Compound, Method, "Ti-L bond length in the reactant (L = leaving ligand, bound through Cl) [angstrom]", Total Mayer-Wiberg bond order to the leaving ligand, Relaxed force constant of the bond that breaks [N/m], Bader charge of the leaving ligand in the reactant [e], Electronic dissociation energy to frozen fragments [kJ/mol]
gas-phase reaction TiCl2(OiPr)2 → TiCl(OiPr)2 + Cl, PBE0-D3(BJ), 2.219, 0.90, 224, -0.62, 455